Computed values

a-Ga-Zn-O (cation ratio Ga:Zn = 5:1), Ga atom (bonded to 5 O at 1.89 to 2.01 Å), defect-free, melt-quenched sample 8; r2SCAN meta-GGA (remark: such values missed their lab check; a learned potential made the glass; the sign means little, as η is near 1); quadrupole coupling C_Q of ⁷¹Ga 12.2 MHz; field-gradient asymmetry η 0.91
a-Ga-Zn-O (cation ratio Ga:Zn = 2:1), Ga atom (bonded to 4 O; 3.50 Å from the defect) at interstitial H (charge +1; as a hydroxyl; nearest metals Zn at 2.4 Å, Ga at 2.4 Å, Ga at 2.6 Å, Zn at 2.6 Å and Ga at 2.8 Å); LAK on r2SCAN geometries (remark: such values missed their lab check; a learned potential made the glass; includes a lasting rearrangement of the glass); quadrupole coupling C_Q of ⁷¹Ga 16.1 MHz
amorphous In-Ga-Zn oxide (In:Ga:Zn = 1:4:1), Ga atom (with a share of the trapped electrons; neighbours O at 1.86, 1.94 and 2.00 Å; nearest metal Ga at 2.49 Å; 2.25 Å from the defect) at an O vacancy (charge 0; the missing O was bonded to 3 Ga; nearest metals Ga at 2.2 Å, Ga at 2.3 Å, Ga at 2.3 Å, Zn at 2.8 Å and Ga at 3.1 Å); LAK on r2SCAN geometries (remark: such values missed their lab check; a learned potential made the glass; includes a lasting rearrangement of the glass); quadrupole coupling C_Q of ⁷¹Ga -22.8 MHz; field-gradient asymmetry η 0.61